Computed values

cubic ruthenium aluminide (Pm-3m), migration of the Br interstitial, highest saddle point for 3D diffusion, Br coordinated by 4 Ru and 4 Al, host Ru displaced from lattice sites | DFT-r2SCAN | minimum Br-Ru distance 2.25 Å | minimum Br-Al distance 2.29 Å | Br offset from the closest perfect-lattice Ru position (a vacancy) 0.93 Å | jump length of Br 0.93 Å